hybrid DFT (HSE06) run on Ba1 Br4 H2 Sr1 in P1, P1 atomic arrangement with 50% mixed pairs finished: configurational energy (Pm ordering taken as zero) = 4.846 meV per atom
DFT (LDA) run on B4 Mo3 V1 in P-1 (remark: doubtful: it includes the strain energy of another functional's geometry) finished: configurational energy (Pm ordering taken as zero) = 5.103 meV per atom